{"compound": "In3PAsSb", "space_group": "Imm2", "system": "(100) surface, 8.9 Å film", "method": "HSEsol", "EA [eV]": 3.90}
{"compound": "TaNbC2", "space_group": "P-6m2", "method": "DFT (PBEsol)", "lattice parameter along the a axis [Å]": 3.025, "unit cell dimension c [Å]": 5.712}
{"compound": "fluoroperovskite cesium calcium fluoride", "system": "neutral antisite Ca on the Cs sublattice (Ca_Cs), 35-atom supercell, referenced to the pure elements", "method": "PBE+D3(BJ)", "remark": "doubtful: it includes the strain energy of another functional's geometry", "defect formation enthalpy ΔH_f [eV]": 1.98}
{"compound": "ZrTi4N5(001)", "space_group": "I4/m, tetragonal", "system": "t_film = 6.5 Å", "method": "DFT (PBE)", "work function φ [eV]": 2.77}
{"compound": "In4Al4AsP3Sb4", "space_group": "R3m, rhombohedral", "method": "DFT (PBE)", "energy relative to the composition-weighted average of InAlAsSb and InAlPSb in their R3m forms [meV atom⁻¹]": 1.213}
{"compound": "MgZnO2", "space_group": "R3m, rhombohedral", "method": "PET-OMat-S (machine-learned potential)", "V/N [A^3/atom]": 12.3}
{"compound": "YScAlN3", "space_group": "P3m1", "system": "(11-20) surface, 8.0 Å film", "method": "DFT (PBE)", "E_vac − E_VBM [eV]": 2.89}
{"compound": "PtNiAl3(11-20)", "space_group": "P3m1, trigonal", "system": "t_film = 6.2 Å", "method": "DFT-LDA", "DOS near E_F (about ±0.2 eV) [states/eV per atom]": 0.397}
{"compound": "body-centered tetragonal indium(001)", "system": "t_film = 10.8 Å", "method": "PBE+D3(BJ)", "remark": "doubtful", "DOS near E_F (about ±0.2 eV) [states/eV per atom]": 0.613}
{"compound": "Be3ZnSSe3", "space_group": "R3m", "method": "r2SCAN+rVV10", "formation enthalpy [eV per atom]": -0.96}
{"compound": "CsRbTiF6", "space_group": "P3m1", "method": "DFT (PBEsol)", "G_H [GPa]": 10.65, "Young's modulus (Voigt–Reuss–Hill average) [GPa]": 27.69, "c11 [GPa]": 46.08, "c12 [GPa]": 19.95, "c13 [GPa]": 13.75}
{"compound": "ZrTiN2", "space_group": "P4/mmm", "system": "(110) surface, 6.7 Å film", "method": "DFT (PBEsol)", "remark": "doubtful: it includes the strain energy of another functional's geometry", "E_surf [J/m2]": 1.59}
{"compound": "FeCo2", "space_group": "P-3m1", "system": "(0001) surface, 18.5 Å film", "method": "DFT (PBEsol)", "remark": "doubtful: it includes the strain energy of another functional's geometry", "E_surf [J/m2]": 2.88}
{"compound": "Al3PAs2", "space_group": "P3m1", "system": "Ge substituting for P, 1 in 4", "method": "r2SCAN meta-GGA", "lattice parameter along the a axis [Å]": 3.991, "unit cell dimension c [Å]": 9.738, "mean dopant–neighbour distance over the 4 closest atoms [Å]": 2.458, "relative change in mean atomic volume [%]": 1.398}
{"compound": "fergusonite YNbO4", "space_group": "C2/c", "system": "(010) surface, 5.5 Å film", "method": "DFT (PBE)", "remark": "doubtful: it includes the strain energy of another functional's geometry", "E_surf [J/m2]": 1.05}
{"compound": "WTiC2", "space_group": "R-3m, rhombohedral", "system": "neutral antisite W on the Ti sublattice (W_Ti), 28-atom supercell, referenced to the pure elements", "method": "SevenNet-0 (machine-learned potential)", "remark": "doubtful", "defect formation enthalpy ΔH_f [eV]": 1.91}
{"compound": "α-MoO3", "space_group": "Pnma", "system": "sheet, 1 layer", "measured": "MoO3 (Pnma): electron affinity = 6.4 eV", "method": "vdW-DF-C09", "EA [eV]": 6.95}
{"compound": "Mg5Se2Te3", "space_group": "C2/m", "system": "neutral Mg vacancy (site 3 of 3), 40-atom cell", "method": "mBJ", "remark": "doubtful: the moment doesn't fit the electron count, so bands are partly filled on this k-mesh", "net μ_spin per cell [Bohr magnetons]": 1.087, "maximum local spin moment [Bohr magnetons]": 0.124}
{"compound": "CsCl-type ruthenium aluminide(110)", "system": "t_film = 6.3 Å", "method": "DFT-LDA", "E_surf [J/m2]": 2.61}
{"compound": "SiGe3N4O2", "space_group": "P1, triclinic", "system": "neutral antisite Si on the Ge sublattice (Si_Ge) (site 1 of 3), periodic cell with 30 atoms", "method": "r2SCAN meta-GGA", "computed max. energy gap near E_F [eV]": 3.758, "computed electronic gap between occupied and empty levels [eV]": 3.758}
{"compound": "WMo3S6Se2", "space_group": "Pm", "system": "Bi substituting for S (site 1 of 6), 8.33% Bi", "method": "HSE06 hybrid DFT", "remark": "doubtful", "net μ_spin per cell [Bohr magnetons]": 0.250, "maximum local spin moment [Bohr magnetons]": 0.122}
{"compound": "WSiGe", "space_group": "Cmmm, orthorhombic", "system": "As atom occupying a Si lattice site (As_Si), sublattice concentration 1/12", "method": "DFT (PBE)", "DOS near E_F (about ±0.4 eV) [states/eV per atom]": 0.211}
{"compound": "Cr3CuN", "space_group": "Pm-3m", "method": "DFT (PBE)", "V/N [A^3/atom]": 10.8}
{"compound": "LaYTa2O8", "space_group": "P2, monoclinic", "system": "neutral antisite Y on the Ta sublattice (Y_Ta) (site 1 of 2), 24-atom supercell, referenced to the pure elements", "method": "DFT (PBE)", "remark": "doubtful", "defect formation enthalpy ΔH_f [eV]": 3.92}